Simulation summary

| Compound | Space group | Functional | ΔHf [eV atom⁻¹] |
|---|---|---|---|
| ZnPbPSb | No. 24 | DFT-PBE | 0.05 |